First-principles data

formula & symmetry & method & hole mass (harmonic mean over directions) [m_e] \\
\hline
GaAl3As3Sb & P3m1 & r2SCAN & 0.262 \\